DFT results

According to r²SCAN+rVV10, TlBiBr₄ (C2/c, #15) has an average atomic basin volume of thallium from Bader analysis of 33.5 Å^3, an average atomic basin volume of bismuth from Bader analysis of 22.1 Å^3 and an average atomic basin volume of bromine from Bader analysis of 40.0 Å^3.
At the r²SCAN+U level, RaSr₃Co₄O₁₂ (P1, #1) shows an average atomic basin volume of radium from Bader analysis of 24.3 Å^3, an average atomic basin volume of strontium from Bader analysis of 16.9 Å^3, an average atomic basin volume of cobalt from Bader analysis of 6.6 Å^3 and an average atomic basin volume of oxygen from Bader analysis of 12.8 Å^3.
At the DFT (r2SCAN) level, K₂MgWO₂(PO₄)₂ (P1, #1) shows an average atomic basin volume of potassium from Bader analysis of 20.4 Å^3, an average atomic basin volume of magnesium from Bader analysis of 4.7 Å^3, an average atomic basin volume of tungsten from Bader analysis of 8.9 Å^3, an average atomic basin volume of phosphorus from Bader analysis of 2.8 Å^3 and an average atomic basin volume of oxygen from Bader analysis of 16.0 Å^3.
According to r²SCAN+rVV10, C16H12Cl4CuN2O5 (P-1) has an average atomic basin volume of nitrogen from Bader analysis of 12.9 Å^3, an average atomic basin volume of hydrogen from Bader analysis of 5.1 Å^3, an average atomic basin volume of copper from Bader analysis of 10.4 Å^3, an average atomic basin volume of carbon from Bader analysis of 9.2 Å^3, an average atomic basin volume of oxygen from Bader analysis of 16.5 Å^3 and an average atomic basin volume of chlorine from Bader analysis of 28.5 Å^3.
According to DFT (r2SCAN), Sr₂Pd₃AlSn₄ (P4̄m2, #115) has an average atomic basin volume of strontium from Bader analysis of 19.6 Å^3, an average atomic basin volume of palladium from Bader analysis of 24.6 Å^3, an average atomic basin volume of aluminum from Bader analysis of 14.0 Å^3 and an average atomic basin volume of tin from Bader analysis of 26.9 Å^3.
At the r²SCAN+rVV10 level, Sc4SnTe3 (I4/mmm) shows an average atomic basin volume of scandium from Bader analysis of 12.5 Å^3, an average atomic basin volume of tin from Bader analysis of 38.4 Å^3 and an average atomic basin volume of tellurium from Bader analysis of 37.8 Å^3.
According to DFT (r2SCAN), TaFeGe (Pnma, #62) has an average atomic basin volume of tantalum from Bader analysis of 14.9 Å^3, an average atomic basin volume of iron from Bader analysis of 12.1 Å^3 and an average atomic basin volume of germanium from Bader analysis of 16.6 Å^3.
At the DFT (r2SCAN) level, Ti₆OS₂ (C2/m, #12) shows an average atomic basin volume of titanium from Bader analysis of 12.4 Å^3, an average atomic basin volume of oxygen from Bader analysis of 10.2 Å^3 and an average atomic basin volume of sulfur from Bader analysis of 18.7 Å^3.
According to DFT (r2SCAN), Pd8In2S (P4/mmm) has an average atomic basin volume of palladium from Bader analysis of 16.4 Å^3, an average atomic basin volume of indium from Bader analysis of 14.6 Å^3 and an average atomic basin volume of sulfur from Bader analysis of 14.0 Å^3.
At the DFT (r2SCAN) level, Y2Ni2Sn (Immm) shows an average atomic basin volume of yttrium from Bader analysis of 16.1 Å^3, an average atomic basin volume of nickel from Bader analysis of 19.5 Å^3 and an average atomic basin volume of tin from Bader analysis of 28.0 Å^3.
At the r²SCAN+rVV10 level, CsTe₂F₉ (P1̄, #2) shows an average atomic basin volume of cesium from Bader analysis of 34.2 Å^3, an average atomic basin volume of tellurium from Bader analysis of 16.0 Å^3 and an average atomic basin volume of fluorine from Bader analysis of 15.3 Å^3.
According to DFT (r2SCAN), Sc2HfZr3N6 (C2/m) has an average atomic basin volume of scandium from Bader analysis of 8.8 Å^3, an average atomic basin volume of hafnium from Bader analysis of 10.9 Å^3, an average atomic basin volume of zirconium from Bader analysis of 11.4 Å^3 and an average atomic basin volume of nitrogen from Bader analysis of 13.0 Å^3.